Simulation summary

TiNb2CN2 in I4mm
functional: GGA-PBE
lattice parameter a: 3.111 angstrom
cell length c: 13.16 angstrom
density: 7.136 g cm⁻³
nearest-neighbor distance averaged over all atoms: 2.154 angstrom